MACE-MPA-0 (machine-learned potential) gives the (010) surface of Li₂GaAlO₄ (space group C2/m, no. 12) (thickness t = 7.2 Å) a γ_surf of 1.64 J/m^2.

DFT-r2SCAN predicts that the (101̄0) surface of δ-AuSn (thickness t = 11.3 Å) has a γ_surf of 0.64 J/m^2.

DFT-PBEsol gives the (010) surface of Ga₄PAs₃ (space group Cm, no. 8) (thickness t = 6.0 Å) a γ_surf of 0.76 J/m^2.

DFT-PBE gives the (100) surface of tetragonal BaNi₂As₂ (thickness t = 4.2 Å) a γ_surf of 0.61 J/m^2.

DFT-PBEsol predicts that the (101) surface of L10 NiFe (space group P4/mmm, no. 123) (thickness t = 10.1 Å) has a γ_surf of 2.56 J/m^2.

DFT-PBEsol predicts that the (010) surface of PdNiSi2 (space group P21/m) (5.1 Å film) has a γ_surf of 1.76 J/m^2.

PBEsol+D3(BJ) gives the (110) surface of rock-salt tin arsenide (space group Fm3̄m, no. 225) (thickness t = 12.1 Å) (remark: doubtful: it includes the strain energy of another functional's geometry) a γ_surf of 0.95 J/m^2.

RPBE predicts that the (112̄0) surface of CdZnS₂ (space group P3m1, no. 156) (thickness t = 3.9 Å) (remark: doubtful: it includes the strain energy of another functional's geometry) has a γ_surf of 0.23 J/m^2.

DFT-PBEsol gives the (0001) surface of Ta₂WCo₉ (space group R3̄m, no. 166) (thickness t = 12.3 Å) a γ_surf of 3.18 J/m^2.

In experiments on Si3N4 (phase not stated), the mean surface energy is 1.8 J/m² (powder, clean, not oxidised). PET-OMAD-S (machine-learned potential) predicts that the (0001) surface of beta-Si3N4 (space group P63/m) (5.9 Å film) has a γ_surf of 2.75 J/m^2.

DFT (LDA) gives the (11-20) surface of rhombohedral Sb (space group R-3m) (13.1 Å film) (remark: doubtful: it includes the strain energy of another functional's geometry) a γ_surf of 0.58 J/m^2.

DFT-PBEsol predicts that the (112̄0) surface of GaAlPSb (space group P3m1, no. 156) (thickness t = 8.2 Å) has a γ_surf of 0.46 J/m^2.

AM05 gives the (11-20) surface of 2H-AuAlO2 (space group P63/mmc) (4.4 Å film) (remark: doubtful: it includes the strain energy of another functional's geometry) a γ_surf of 1.64 J/m^2.

DFT (LDA) gives the (112̄0) surface of CuPt-ordered In₂SbAs (thickness t = 8.9 Å) (remark: doubtful: it includes the strain energy of another functional's geometry) a γ_surf of 0.53 J/m^2.

DFT-PBEsol gives the (101̄0) surface of HfZr₂N₃ (space group P3̄m1, no. 164) (thickness t = 11.1 Å) a γ_surf of 2.77 J/m^2.

optB88-vdW gives the (100) surface of C49 titanium disilicide (space group Cmcm, no. 63) (thickness t = 5.3 Å) (remark: doubtful: it includes the strain energy of another functional's geometry) a γ_surf of 2.15 J/m^2.